Simulation summary

Task: estimate the LAK on r2SCAN geometries result for an O atom (bonded to 1 In and 3 Zn; 3.09 Å from the defect) at an O vacancy holding two H (charge +2; as one H on metal and a hydroxyl; the missing O was bonded to 2 In and 1 Zn; nearest metals In at 2.0 Å, In at 2.3 Å, Zn at 2.7 Å, Ga at 3.4 Å and Ga at 3.6 Å) in amorphous InGaZnO4 (remark: such values missed their lab check; a learned potential made the glass; the structure isn't a minimum in HSE06).
Answer: C_Q (e²qQ/h) of ¹⁷O -0.86 MHz